Simulation summary

compound  system  functional  remark  result
amorphous SiO2 with a methylated surface, used as a model of SiOCH, having 2.8 Si-CH3 and 1.4 OH per square nanometer  reaction O-H* + Ru(EtCp)2 → O-Ru(EtCp)* + EtCpH (Ru(EtCp)2 = bis(ethylcyclopentadienyl)ruthenium) at a full inhibitor layer of (3-aminopropyl)triethoxysilane (bound by APTES + H* → SiC7H18NO2* + C2H6O; 0.7 per nm²), 1.45 nm² slab cell, gas phase at 10 Pa  transition-state theory on optB88-vdW//r2SCAN+rVV10  not checked against measurements; one patch of a glass that a learned potential made; the slab may have a lower form; with estimated vibrations  log10[k(250 °C)/s⁻¹] for the adsorbed precursor state reacting -10.7
pristine W(110)  reaction Hf(NMe2)4 → Hf(NMe2)3* + NMe2* (Hf(NMe2)4 = tetrakis(dimethylamido)hafnium) at a full inhibitor layer of (dimethylamino)dimethyl(octyl)silane (bound by SiMe2(nOct)(NMe2) → SiC11H26N* + CH3*; 1.3 per nm²), 1.48 nm² supercell  r2SCAN+rVV10  an unconfirmed saddle; the inhibitors move aside, over an unknown barrier  transition-state Bader charge of the reacting W atom 0.35 e; transition-state Bader charge of the reacting Hf atom 2.35 e; transition-state Bader charge of the reacting N atom -1.18 e
amorphous RuO2 film on Ru(0001) bearing 3.8 OH/nm² (model of the native oxide on Ru)  reaction RuCp2 → C10H9Ru* + H* (by C-H scission; RuCp2 = bis(cyclopentadienyl)ruthenium), 1.57 nm² supercell  rev-vdW-DF2//r2SCAN+rVV10  not checked against measurements; its electronic state is in doubt; one patch of a glass that a learned potential made  energy of the adsorbed products relative to the separated reactants, with surface annealing -0.19 eV
bare Cu(111) versus amorphous SiO2 with 4.1 OH per nm²  initial uptake of (tert-butylimido)tris(dimethylamido)tantalum with no inhibitor, precursor at 10 Pa  transition-state theory on r2SCAN+rVV10 (no better than guessing on published processes)  this method missed its lab check on sticking probabilities; first steps on ideal surfaces, not a film's selectivity; one patch of a glass that a learned potential made; the slab has a lower form; this approach missed its lab check on selectivity; uptake on Cu(111) may be too high  log10 of the ratio of the uptake rate on Cu(111) to that on SiO2 at 150 °C 0.0; log10 of the ratio of the uptake rate on Cu(111) to that on SiO2 at 250 °C 0.0; log10 of the ratio of the uptake rate on Cu(111) to that on SiO2 at 350 °C -0.2
bare a-Al2O3  reaction [C6H5N]H* + Ru(EtCp)2 → [C6H5N]Ru(EtCp)* + EtCpH (Ru(EtCp)2 = bis(ethylcyclopentadienyl)ruthenium) at a full inhibitor layer of aniline (bound by aniline → C6H6N* + H*; 2.7 per nm²), less one molecule per cell,, 1.11 nm² slab cell, gas phase at 10 Pa  transition-state theory on HSE06-D3(BJ)//r2SCAN+rVV10  not checked against measurements; crowded by its periodic images; one patch of a glass that a learned potential made; with estimated vibrations  log10(r_net / s⁻¹) per site at 150 °C, competing reactions neglected -33.2; log10(r_net / s⁻¹) per site at 250 °C, competing reactions neglected -25.5; log10(r_net / s⁻¹) per site at 350 °C, competing reactions neglected -21.5
wurtzite CoO(0001) with 5.7 bridging OH per nm² (a model of cobalt's native oxide)  bis(tert-butylimido)bis(dimethylamido)molybdenum adsorbed, 1.40 nm² cell, gas at 10 Pa  transition-state theory on r2SCAN+rVV10  not checked against measurements  base-10 logarithm of the equilibrium fractional coverage of the intact adsorbate at 250 °C, without reactions -1.5
native oxide of molybdenum, modeled as amorphous MoO3 with 4.1 OH per nm²  reaction O-H* + Ru(tmm)(CO)3 → O-Ru(CO)3(tmm·H)* (Ru(tmm)(CO)3 = tricarbonyl(trimethylenemethane)ruthenium) at a full inhibitor layer of pyridine (bound by pyridine → C5H4N* + H*; 2.0 per nm²), 1.46 nm² supercell  optB88-vdW//r2SCAN+rVV10  not checked against measurements; a structure isn't fully relaxed; its electronic state is in doubt; one patch of a glass that a learned potential made  reaction energy to the adsorbed products, relative to the separated reactants -1.09 eV
hydroxylated monoclinic ZrO2(-111), with 4.5 bridging OH per nm², carrying the product of O-H* + Ru(EtCp)(dmpd) → O-Ru(EtCp)* + Hdmpd  H2 adsorbed, 1.33 nm² supercell  ωB97M-V//r2SCAN+rVV10  not checked against measurements; includes a rearrangement of the surface  non-dissociative adsorption energy (negative if bound) -0.08 eV